Calculated properties

alpha-TiAu by PET-OMAD-S (machine-learned potential) => shear modulus (VRH average) 68.87 GPa, Young's modulus (Voigt–Reuss–Hill average) 179.1 GPa, C11 195.7 GPa, C12 140.4 GPa, C13 113.5 GPa, C33 219.9 GPa
Cu6MgAl [Fm-3m] by PET-OMat-S (machine-learned potential) => shear modulus (VRH average) 47.79 GPa, Young's modulus (Voigt–Reuss–Hill average) 127.3 GPa, C11 154.4 GPa, C12 111.7 GPa, C44 81.27 GPa, Hill-averaged Poisson ratio 0.332
C1 Hf1 N3 V3 [Amm2, orthorhombic] by SevenNet-l3i5 (machine-learned potential) => shear modulus (VRH average) 87.84 GPa, Young's modulus (Voigt–Reuss–Hill average) 237.3 GPa, Hill-averaged Poisson ratio 0.351, polycrystalline P-wave velocity 6.770 km s⁻¹, S-wave velocity of the polycrystalline material 3.244 km s⁻¹, θD from the mean sound velocity 511.3 K
C1 Ca2 Ir1 Zn1 [P4/mmm, tetragonal] by PET-OMat-S (machine-learned potential) => shear modulus (VRH average) 40.79 GPa, Young's modulus (Voigt–Reuss–Hill average) 103.1 GPa, C11 126.3 GPa, C12 6.79 GPa, C13 28.29 GPa, C33 366.3 GPa
RhCu7 [P4/mmm] by GFN1-xTB (tight binding) => shear modulus (VRH average) 24.81 GPa, Young's modulus (Voigt–Reuss–Hill average) 67.81 GPa, C11 104.0 GPa, C12 76.08 GPa, C13 74.52 GPa, C33 104.6 GPa
C1 N1 Ti2 W2 [I-4m2, tetragonal] by SevenNet-l3i5 (machine-learned potential) => shear modulus (VRH average) 81.58 GPa, Young's modulus (Voigt–Reuss–Hill average) 214.7 GPa, C11 416.9 GPa, C12 144.2 GPa, C13 117.4 GPa, C33 235.7 GPa
Ge2 O6 Sn1 [P-31m, trigonal] by LDA => shear modulus (VRH average) 113.8 GPa, Young's modulus (Voigt–Reuss–Hill average) 290.2 GPa, C11 390.7 GPa, C12 160.8 GPa, C13 141.6 GPa
Al2 Sr1 Te4 [Cccm, orthorhombic] by PET-OMat-S (machine-learned potential) => shear modulus (VRH average) 13.64 GPa, Young's modulus (Voigt–Reuss–Hill average) 33.99 GPa, Hill-averaged Poisson ratio 0.246, polycrystalline P-wave velocity 3.004 km s⁻¹, S-wave velocity of the polycrystalline material 1.743 km s⁻¹, θD from the mean sound velocity 177.0 K
Nb4Cr [R-3m] by MACE-MPA-0 (machine-learned potential) => shear modulus (VRH average) 32.69 GPa, Young's modulus (Voigt–Reuss–Hill average) 93.11 GPa, C11 256.4 GPa, C12 175.6 GPa, C13 189.2 GPa, C33 220.9 GPa
ordered BaTi0.5Zr0.5O3 [Amm2, orthorhombic] by PBEsol => shear modulus (VRH average) 87.54 GPa, Young's modulus (Voigt–Reuss–Hill average) 217.4 GPa, Hill-averaged Poisson ratio 0.242, polycrystalline P-wave velocity 6.476 km s⁻¹, S-wave velocity of the polycrystalline material 3.779 km s⁻¹
Ag2 Al1 Ba1 [R-3m, rhombohedral] by PET-MAD-S 1.6 (machine-learned potential) => shear modulus (VRH average) 19.02 GPa, Young's modulus (Voigt–Reuss–Hill average) 49.44 GPa, C11 91.01 GPa, C12 38.74 GPa, C13 20.90 GPa, C33 50.34 GPa
ordered Hf0.5Ti0.5O2 [P2_1/m, monoclinic] by PBEsol => shear modulus (VRH average) 65.30 GPa, Young's modulus (Voigt–Reuss–Hill average) 172.8 GPa, Hill-averaged Poisson ratio 0.323, polycrystalline P-wave velocity 5.736 km s⁻¹, S-wave velocity of the polycrystalline material 2.933 km s⁻¹
Ba2SrO3 [Cmcm] by MACE-MPA-0 (machine-learned potential) => shear modulus (VRH average) 30.71 GPa, Young's modulus (Voigt–Reuss–Hill average) 79.99 GPa, maximum phonon frequency at Γ (simulation cell) 396.4 cm⁻¹, ΔH_mix relative to BaO (P63/mmc) and SrO (P63/mmc) 16.53 meV/atom, Hill-averaged Poisson ratio 0.302, polycrystalline P-wave velocity 4.406 km s⁻¹
CaZnAsF [P4/nmm] by PET-OMAD-S (machine-learned potential) => shear modulus (VRH average) 33.25 GPa, Young's modulus (Voigt–Reuss–Hill average) 84.83 GPa, C11 141.0 GPa, C12 24.86 GPa, C13 39.34 GPa, C33 86.62 GPa
TiVGe [I4/mmm] by MACE-MPA-0 (machine-learned potential) => shear modulus (VRH average) 76.82 GPa, Young's modulus (Voigt–Reuss–Hill average) 197.1 GPa, C11 212.2 GPa, C12 150.5 GPa, C13 86.35 GPa, C33 290.1 GPa
CaMgSn2O6 [Imm2] by rigid-ion Morse (force field) => shear modulus (VRH average) 88.79 GPa, Young's modulus (Voigt–Reuss–Hill average) 227.3 GPa, maximum phonon frequency at Γ (simulation cell) 839.3 cm⁻¹, Hill-averaged Poisson ratio 0.280, polycrystalline P-wave velocity 7.252 km s⁻¹, S-wave velocity of the polycrystalline material 4.010 km s⁻¹